Computed values

Si at the Σ3 (111)[1-10] symmetric tilt grain boundary in bcc Mo (substituting for Mo, 5.82 solute atoms per nm²) was studied in PBEsol + Landauer transport (remark: the same calculation in r2SCAN missed its lab check on pure metals' clean boundaries), where its increase in resistance-area product over the clean boundary equals 0.617 fΩ m², its specific resistance equals 1.39 fΩ m², its mean electron reflection probability equals 63.4 % and its G/A (Landauer) equals 0.4573 ×10¹⁵ S/m². Within LAK + Landauer transport, P at the (11-24)[1-100] symmetric tilt grain boundary in hcp Ru (interstitial, 3.1 solute atoms per nm²) (remark: the same calculation in r2SCAN missed its lab check on pure metals' clean boundaries; may not be converged) is found to have an increase in resistance-area product over the clean boundary of -0.098 fΩ m², a specific resistance of 0.651 fΩ m², a mean electron reflection probability of 53.5 % and a G/A (Landauer) of 0.8215 ×10¹⁵ S/m². S interstitial at the asymmetric Σ75 (3 -4 0)/(2 -11 10) grain boundary in fcc Cu (misorientation 52.2°) (stability rank 21 (of 62 sites, from the most stable down) by ML interatomic potential, 1.04 solute atoms per nm² of area) was studied in LAK + Landauer transport (remark: the same calculation in r2SCAN missed its lab check on pure metals' clean boundaries; the solute changed the boundary's structure), where its increase in resistance-area product over the clean boundary equals 0.115 fΩ m², its specific resistance equals 0.317 fΩ m², its mean electron reflection probability equals 27.0 % and its G/A (Landauer) equals 0.8517 ×10¹⁵ S/m². Within PBEsol + Landauer transport, substitutional Mn on Al sites at the Σ3 (112)[1-10] STGB in CsCl-structured NiAl (areal solute density 2.49 atoms/nm²) (remark: the same calculation in r2SCAN missed its lab check on pure metals' clean boundaries; the functionals differ widely on the added resistance; what a magnetic solute adds depends strongly on the functional; may not be converged) is found to have an increase in resistance-area product over the clean boundary of 0.134 fΩ m², a specific resistance of 0.414 fΩ m², a mean electron reflection probability of 30.3 % and a G/A (Landauer) of 0.7320 ×10¹⁵ S/m². Within PBEsol + Landauer transport, silicon occupying ruthenium sites at a Σ7 (321)/[-111] symmetrical tilt boundary in RuAl with the CsCl structure (areal solute density 1.0 atoms/nm²) (remark: the same calculation in r2SCAN missed its lab check on pure metals' clean boundaries; may not be converged) is found to have an increase in resistance-area product over the clean boundary of 0.070 fΩ m², a specific resistance of 1.14 fΩ m², a mean electron reflection probability of 61.0 % and a G/A (Landauer) of 0.5337 ×10¹⁵ S/m².